First-principles data

[r2SCAN meta-GGA] La6Ir3Pt in P21/m: bulk modulus B_0 = 57 GPa
[r2SCAN meta-GGA] HfZr2Al4C6 in #166: volume per atom = 12.1 Å³ per atom
[r2SCAN+rVV10] HgCd3Se4 in P-43m: volume per atom = 28.6 Å³ per atom
[r2SCAN meta-GGA] Na3Pd4H9 in #166: elongation ratio of the Wulff shape = 1.07, flatness of the crystal's equilibrium form = 1, relative area of the most exposed facet family in the Wulff construction = 41 %, ⟨γ⟩_Wulff = 0.65 J m⁻², energy of formation of a 5 nm nanocrystal = -0.203 eV/atom, sphericity (Wulff construction) = 0.93
[r2SCAN meta-GGA] Y2Sc3Pd4Si6 in Immm, interstitial H: E_bind (single H interstitial) = -0.08 eV, lattice volume expansion due to a single hydrogen interstitial = 0.6 Å3, net spin moment change of the simulation cell after inserting one hydrogen atom = 0.00 Bohr magnetons
[HSE06 hybrid DFT] As16S17 in P1: calculated band gap = 2.53 eV
[r2SCAN meta-GGA] Ta4Fe2N in Fd-3m: volume per atom = 14.0 Å³ per atom
[r2SCANh] CuAlTe2 in I-42d: total magnetic moment per atom = 0.00 Bohr magnetons per atom